DFT results

DFT (r2SCAN) gives double perovskite LiSm₂IrO₆ a density ρ of 8.41 g/cm^3 and a signed distance to the hull of all other phases (positive above) of -18 meV/atom.